First-principles data

* Cu2Zn0.25Fe0.75GeS4 (I-42m), random alloy: r²SCAN mean absolute spin magnetic moment within Fe atomic spheres 3.21 μB
* ilmenite-type MgTiO3, N on the O site, at the defect's most favorable μ limit: r2SCAN with HSE06 band edges defect formation energy at the valence band maximum (q = +3) -3.24 eV, defect formation energy at the valence band maximum (q = +2) -1.02 eV, defect formation energy at the valence band maximum (q = 0) 2.66 eV, defect formation energy at the valence band maximum (q = -1) 4.95 eV